- indium aluminum nitride (InAl7N8) (space group Cm), interstitial Fe (Fe_i), an ordered alloy: DD-RSH-CAM minimum Fe–N interatomic distance in charge state +3 1.90 Å, minimum Fe–N interatomic distance in charge state +2 1.96 Å, minimum Fe–N interatomic distance in charge state +1 2.07 Å, minimum Fe–N interatomic distance in charge state 0 1.88 Å
- h-BN, interstitial Fe (Fe_i): HSE06 minimum Fe–N interatomic distance in charge state +2 2.24 Å, minimum Fe–B interatomic distance in charge state 0 2.23 Å